{"compound": "reaction CpH* → (Cp)* + H* on Sc/Si-terminated ScSi(010) (axes c < a < b)", "method": "harmonic transition-state theory on optB88-vdW//rev-vdW-DF2", "remark": "the same calculation in rev-vdW-DF2 missed its lab check on barriers", "200 °C forward rate constant, log10(k/s⁻¹)": 10.8, "300 °C forward rate constant, log10(k/s⁻¹)": 11.2, "400 °C forward rate constant, log10(k/s⁻¹)": 11.5, "common logarithm of the rate constant of the back reaction in s⁻¹ per site, at 300 °C and unit coverages": 1.6, "log10 of the fraction of gas-phase collisions with the surface that lead to reaction at 300 °C": 0.0}
{"compound": "bond scission in CH2CHCH2* yielding CH2CHCH* + H* on Si-terminated CoSi2(111) after adsorption of an additional 16.1 Si atoms nm⁻²", "system": "cell cross-section 1.12 nm^2", "method": "harmonic transition-state theory on RPBE//rev-vdW-DF2", "200 °C forward rate constant, log10(k/s⁻¹)": 0.3, "300 °C forward rate constant, log10(k/s⁻¹)": 2.7, "400 °C forward rate constant, log10(k/s⁻¹)": 4.4, "common logarithm of the rate constant of the back reaction in s⁻¹ per site, at 300 °C and unit coverages": 1.5}
{"compound": "BBB* → B2* + B* on Mo(321)", "method": "harmonic transition-state theory on rev-vdW-DF2", "remark": "this method missed its lab check on barriers", "200 °C forward rate constant, log10(k/s⁻¹)": 0.7, "300 °C forward rate constant, log10(k/s⁻¹)": 2.9, "400 °C forward rate constant, log10(k/s⁻¹)": 4.5, "common logarithm of the rate constant of the back reaction in s⁻¹ per site, at 300 °C and unit coverages": 7.4}
{"compound": "reaction Ti(C6H6)* → Ti(cyclo[CCHCHCHCHCH])* + H* on Al-terminated Al3Ti(110)", "method": "harmonic transition-state theory on RPBE//rev-vdW-DF2", "200 °C forward rate constant, log10(k/s⁻¹)": -6.0, "300 °C forward rate constant, log10(k/s⁻¹)": -2.8, "400 °C forward rate constant, log10(k/s⁻¹)": -0.5, "common logarithm of the rate constant of the back reaction in s⁻¹ per site, at 300 °C and unit coverages": 5.3}
{"compound": "the reaction Ti(C6H6)* → Ti(cyclo[CCHCHCHCHCH])* + H* on Si-terminated TiSi(210) (axes b < c < a)", "method": "harmonic transition-state theory on rev-vdW-DF2", "remark": "this method missed its lab check on barriers; the barrier may be too low, as DFT didn't follow the whole path", "200 °C forward rate constant, log10(k/s⁻¹)": 2.8, "300 °C forward rate constant, log10(k/s⁻¹)": 4.5, "400 °C forward rate constant, log10(k/s⁻¹)": 5.7, "common logarithm of the rate constant of the back reaction in s⁻¹ per site, at 300 °C and unit coverages": 3.2}
{"compound": "reaction dmbd* → CH3C(CH2)C(CH2)CH2* + H* on Ru(10-15)", "system": "dmbd: 2,3-dimethylbutadiene", "method": "harmonic transition-state theory on rev-vdW-DF2", "remark": "this method missed its lab check on barriers", "200 °C forward rate constant, log10(k/s⁻¹)": 8.1, "300 °C forward rate constant, log10(k/s⁻¹)": 8.9, "400 °C forward rate constant, log10(k/s⁻¹)": 9.5, "common logarithm of the rate constant of the back reaction in s⁻¹ per site, at 300 °C and unit coverages": 6.4, "log10 of the fraction of gas-phase collisions with the surface that lead to reaction at 300 °C": 0.0}
{"compound": "Al(N(CH3)2)3* decomposition to Al(N(CH3)2)2* and N(CH3)2* on the Al/Ir-terminated (110) surface of IrAl", "method": "harmonic transition-state theory on optB88-vdW//rev-vdW-DF2", "remark": "the same calculation in rev-vdW-DF2 missed its lab check on barriers", "200 °C forward rate constant, log10(k/s⁻¹)": 1.8, "300 °C forward rate constant, log10(k/s⁻¹)": 3.6, "400 °C forward rate constant, log10(k/s⁻¹)": 4.9, "common logarithm of the rate constant of the back reaction in s⁻¹ per site, at 300 °C and unit coverages": 4.1, "log10 of the fraction of gas-phase collisions with the surface that lead to reaction at 300 °C": 0.0}
{"compound": "reaction of adsorbed cyclo[CCCH2CH2CCH(O)CH2CH2] with adsorbed O to adsorbed cyclo[CCCH2CH2CH(O)CCHCH2] and OH on Ir(211)", "method": "harmonic transition-state theory on optB88-vdW//rev-vdW-DF2", "remark": "the same calculation in rev-vdW-DF2 missed its lab check on barriers", "log10 of the forward rate constant in s⁻¹ at 200 °C, per site at unit coverages": -4.4, "log10 of the forward rate constant in s⁻¹ at 300 °C, per site at unit coverages": -1.4, "log10 of the forward rate constant in s⁻¹ at 400 °C, per site at unit coverages": 0.8, "common logarithm of the rate constant of the back reaction in s⁻¹ per site, at 300 °C and unit coverages": -4.0}
{"compound": "reaction chain-C6* → CCCCC* + C* on Si-terminated C54-TiSi2(111)", "system": "chain-C6: a chain of bare carbon atoms", "method": "harmonic transition-state theory on optB88-vdW//rev-vdW-DF2", "remark": "the same calculation in rev-vdW-DF2 missed its lab check on barriers; the surface itself rearranges", "200 °C forward rate constant, log10(k/s⁻¹)": 1.2, "300 °C forward rate constant, log10(k/s⁻¹)": 3.4, "400 °C forward rate constant, log10(k/s⁻¹)": 5.0, "common logarithm of the rate constant of the back reaction in s⁻¹ per site, at 300 °C and unit coverages": 0.3}
{"compound": "reaction Ru(dmbd)(CO)3* → Ru(CH3C(CH)C(CH2)CH3)(CO)3* + H* on Ru/Si-terminated CsCl-type RuSi(110)", "system": "dmbd: 2,3-dimethylbutadiene", "method": "harmonic transition-state theory on RPBE//rev-vdW-DF2", "remark": "the barrier may be too low, as DFT didn't follow the whole path; the reactant is unbound in this method, so this means little", "200 °C forward rate constant, log10(k/s⁻¹)": 0.1, "300 °C forward rate constant, log10(k/s⁻¹)": 2.3, "400 °C forward rate constant, log10(k/s⁻¹)": 3.9}
{"compound": "reaction Ni(dmap)* → Ni(CH3N(CH3)CHCH(CH3)O)* + H* on Ni/Si-terminated NiSi(111)", "system": "dmap: 1-dimethylamino-2-propoxide", "method": "harmonic transition-state theory on optB88-vdW//rev-vdW-DF2", "remark": "the same calculation in rev-vdW-DF2 missed its lab check on barriers", "200 °C forward rate constant, log10(k/s⁻¹)": -3.3, "300 °C forward rate constant, log10(k/s⁻¹)": -0.4, "400 °C forward rate constant, log10(k/s⁻¹)": 1.6, "common logarithm of the rate constant of the back reaction in s⁻¹ per site, at 300 °C and unit coverages": 0.3}
{"compound": "surface reaction CH3CH(CH3)NH_ads → CH3CH(CH3)N_ads + H_ads on NiAl(110), Al/Ni termination", "method": "harmonic transition-state theory on rev-vdW-DF2", "remark": "this method missed its lab check on barriers", "200 °C forward rate constant, log10(k/s⁻¹)": 5.6, "300 °C forward rate constant, log10(k/s⁻¹)": 6.9, "400 °C forward rate constant, log10(k/s⁻¹)": 7.9, "common logarithm of the rate constant of the back reaction in s⁻¹ per site, at 300 °C and unit coverages": 3.9}